Computed values

Compound  System  Method  Remark  Result
hydrogen-covered silicon (110) surface  reaction H* + H* → H2(g) (recombinative desorption) at two top atoms that surface each other across a trough (Si-H and Si-H), 1.25 nm² cell  RPBE//r²SCAN+rVV10  r2SCAN+rVV10 missed its lab check on barriers  activation energy barrier (E_a) 2.29 eV; reverse barrier from the adsorbed products 0.23 eV
α-cristobalite SiO2(101) with 4.9 F per nm²  etch step (*O)SiF3 + CF2(g) → SiF3-CF2-*O (CF2 inserting into the Si-O back bond; once the site has reacted with 2 HF), 1.63 nm² cell  HSE06-D3(BJ)//r²SCAN+rVV10  r2SCAN+rVV10 missed its lab check on barriers  activation barrier relative to the adsorbed reactants 0.96 eV; TS energy relative to isolated reactants 0.52 eV; reverse activation energy 1.48 eV